First-principles data

Task: estimate the HSE06 on r2SCAN geometries result for an O atom (bonded to 1 In, 2 Ga and 1 Zn at 1.88 to 2.23 Å) in low-density non-crystalline InGaZnO4 (mass density 5.53 g/cm³) (defect-free, quenched sample 2) (remark: such values missed their lab check; a learned potential made the glass).
Answer: ¹⁷O quadrupolar coupling constant C_Q 2.95 MHz